Calculated properties

| Crystal | System | Functional | Remark | Bader atomic charge q(I) in the electronic ground state [e] | Bader atomic charge q(I) in the core-hole final state, hole charge counted [e] | ΔN_Bader of the adsorbate (core-hole state minus ground state, overestimates charge transfer) |
|---|---|---|---|---|---|---|
| adsorbate-free Ir (111) facet | I atom (in I2Ti; bonded to Ti, and to Ir of the surface; one of 2 alike) of reacted TiI4 (split into I2Ti (on Ir) and 2 × I (on Ir)), θ = 0.98 nm⁻² | r2SCAN on r2SCAN+rVV10 geometries | other products may be lower | -0.38 | 0.02 | 0.77 |